{"formula": "Al3Sn", "sg": "P63/mmc, no. 194", "case": "in the unit cell of Ti3Sn", "xc": "LDA", "computed band-gap energy [eV]": 0.00}
{"formula": "Ruddlesden-Popper Ba2SnO4", "xc": "LAK", "computed band-gap energy [eV]": 3.84}
{"formula": "Ga3N2P", "sg": "P3m1", "case": "+2.4% biaxial strain in the (0001) plane", "xc": "PBEsol", "computed band-gap energy [eV]": 0.00}
{"formula": "LaLuAl2O6", "sg": "P-3m1, no. 164", "xc": "PBE", "computed band-gap energy [eV]": 3.20}
{"formula": "TiSiO4", "sg": "Pmma", "case": "+2.25% biaxial strain in the (001) plane", "xc": "HSE06", "computed band-gap energy [eV]": 4.82}
{"formula": "Li3AsO4", "sg": "Pmn21", "case": "+2.4% uniaxial strain along [001], other dimensions held", "xc": "HSE06@PBE", "computed band-gap energy [eV]": 6.07}
{"formula": "Pb2ZrHfO6", "sg": "P4/mmm, no. 123", "xc": "PBE", "computed band-gap energy [eV]": 2.36}
{"formula": "GeSc4Te7", "sg": "P-3m1", "xc": "r2SCAN", "computed band-gap energy [eV]": 0.61}
{"formula": "TlLi3Se2", "sg": "Cmme, no. 67", "xc": "PBEsol", "remark": "doubtful: the gap is so narrow that the bands may be crossed or inverted", "computed band-gap energy [eV]": 0.11}
{"formula": "CuGaOS", "sg": "P3m1, no. 156", "xc": "PBE+U", "computed band-gap energy [eV]": 0.00}
{"formula": "Fe3Pd", "sg": "Pm-3m", "xc": "LDA", "remark": "not the ground state", "computed band-gap energy [eV]": 0.00}
{"formula": "cubic perovskite PbTiO3", "case": "at a pressure of 5 GPa", "xc": "rev-vdW-DF2", "computed band-gap energy [eV]": 1.59}